First-principles data

[r2SCAN on HSE06 geometries] α-quartz SiO2, C_Si–F_O center, charge 0, spin 1/2, about C1 symmetry, nucleus: O with 1 C at 1.37 Å and 1 Si at 1.64 Å, 1.37 Å from the atom with the most spin (remark: in a test radical the isotropic part was over 25% off the all-electron value): isotropic ¹⁷O hyperfine coupling a = -16.0 MHz, axial ¹⁷O hyperfine coupling b (A∥ = a + 2b) = -17.4 MHz
[PBEsol on HSE06 geometries] ferroelectric orthorhombic HfO2, point defect Si_Hf, charge -1, spin 1/2, about C1 symmetry, nucleus: O with 1 Si at 1.70 Å and 2 Hf at 2.09 to 2.24 Å, 1.7 Å from the atom with the most spin (remark: the electron may be partly the host's own): isotropic ¹⁷O hyperfine coupling a = -32.7 MHz, axial ¹⁷O hyperfine coupling b (A∥ = a + 2b) = -5.90 MHz, net spin on the atom (in its Voronoi cell) = 0.038 electrons